[rev-vdW-DF2] O2 dissociation (O2* → 2 O*) on Ir(111) with 7.8 preadsorbed CO per nm², 1.03 nm² surface supercell: r‡(O–O), breaking bond = 1.73 Å, transition-state imaginary-mode wavenumber with immobile slab atoms, sign dropped = 333 cm⁻¹, net Bader charge on the adsorbate in the activated complex = -0.93 e, ZPVE correction to the forward barrier height = -0.03 eV